First-principles data

CaInBr6 (space group Fm-3m)
functional: PBEsol
formation energy: -1.1 eV/atom

ScRh3Co3Ge4 (space group P-6m2)
functional: PBE
formation energy: -0.5 eV/atom

Ca3HfZrO7 (space group I4mm)
functional: PBEsol
formation energy: -3.2 eV/atom

Y4SeS2 (space group R-3m)
functional: LDA
formation energy: -1.9 eV/atom